DFT (LDA) gives Rb2CaMgAs2 (space group P-4m2) an E_f of -0.9 eV atom⁻¹.
DFT-PBEsol gives ordered GeS0.2Se0.8 (space group I4/mmm) an E_f of -0.2 eV atom⁻¹.
DFT-r2SCAN gives Na2YBiTeSe3 (space group Pm) an E_f of -1.3 eV atom⁻¹.
rev-vdW-DF2 gives ordered CsSnBr2.5Cl0.5 (space group Pmc2_1) an E_f of -1.6 eV atom⁻¹.
optPBE-vdW gives KAlPH (space group P63mc) an E_f of -0.6 eV atom⁻¹.
TM predicts that LaAgGa2Al (space group I-4m2) has an E_f of -0.6 eV atom⁻¹.
mBEEF predicts that B7N6P (space group R3m) has an E_f of -0.9 eV atom⁻¹.
PET-OMat-S (machine-learned potential) predicts that Cd2Si2As3N (space group C2) has an E_f of -0.1 eV atom⁻¹.
TM predicts that PbZn3S4 (space group P-43m) has an E_f of -0.5 eV atom⁻¹.
DFT-r2SCAN predicts that CsRb2NbSe3Te (space group Cm) has an E_f of -1.3 eV atom⁻¹.
DFT-PBEsol gives ZrTaFeAl3 (space group R3m) an E_f of -0.4 eV atom⁻¹.
DFT-r2SCAN predicts that Ti3MoRu2 (space group P4/mmm) has an E_f of -0.6 eV atom⁻¹.
DFT-r2SCAN gives Ba2Sb2S5 (space group P2_1/c) an E_f of -1.3 eV atom⁻¹.
rVV10 predicts that ordered Ga0.5Al1.5Se0.5Te2.5 (space group Pm) has an E_f of -0.4 eV atom⁻¹.
DFT-r2SCAN predicts that Cs2Na2HgP2 (space group R-3m) has an E_f of -0.4 eV atom⁻¹.
DFT (LDA) predicts that NaMgAsO4 (space group I-4) (remark: doubtful: it includes the strain energy of another functional's geometry) has an E_f of -2.1 eV atom⁻¹.